First-principles data

Compound & Case & Method & Remark & Initial-state Bader charge of Mo (no core hole) [e] & Bader charge on Mo in the core-hole state, including the charge of the hole [e] & Range of initial-state Mo 3d5/2 core-level shifts among like atoms (max − min) [eV] \\
\hline
adsorbate-free Mo (110) facet & surface Mo atom (bonded to 10 Mo, and to 2 C of the adsorbate; level with the adsorbate-free surface's top heavy atom; one of 3 alike) beside intact adsorbed Ru(acac)3, coverage = 0.65/nm2 & r2SCAN on r2SCAN+rVV10 geometries & partly dissociated, with a bond stretched by over 18%; at best metastable, as a reacted form is lower & 0.21 & -0.24 & 0.17 \\